Computed values

Crystal	Symmetry	Case	Method	Remark	Ionization potential [eV]	observed
TiBrCl	P4/nmm	(100) surface, 11.5 Å film	GGA-PBE	-	4.42	-
monoclinic hafnium oxide	-	(010) face, d_slab = 10.3 Å	HSE06@PBE	-	4.74	-
O4Pt4S3Se	P3m1	sheet, 1-layer-thick film	GGA-PBE	doubtful	5.30	-
MoSSe	P-3m1	sheet, 1-layer-thick film	PBE0@PBE	doubtful	6.50	-
InSb	-	(110) film, about 9 Å thick, with P for the outermost Sb	GGA-PBEsol	-	4.91	-
gallium selenide	C2/m	sheet, 1-layer-thick film	HSE06@PBE	-	5.67	GaSe (phase not stated): ionisation energy 5.4 eV
rutile tin dioxide	-	(001) face, d_slab = 8.1 Å	GGA-PBE	-	6.44	SnO2 (P42/mnm): ionisation energy 7.9 eV
tiemannite (mercury selenide)	-	(110) face, d_slab = 8.9 Å	HSE06 hybrid DFT	-	5.87	HgSe (F-43m): ionisation energy 5.8 eV (photoelectric threshold)
Ga4AlP5	-	(100) film, about 9 Å thick ({310} on the underlying cubic axes), with In for the outermost Ga	GGA-PBE	-	4.49	-
In2N3Sc	Cmc2_1	(100) face, d_slab = 16.0 Å	HSE06 hybrid DFT	-	6.11	-
Al2Cl3Ga2P3	-	(100) film, around 10 Å in thickness, indices relative to the ordered structure's axes, outermost P exchanged for N	GGA-PBE	-	6.50	-
ordered Mg0.75Zn0.25O	C2/m	(010) face, d_slab = 6.0 Å	GGA-PBEsol	-	4.82	-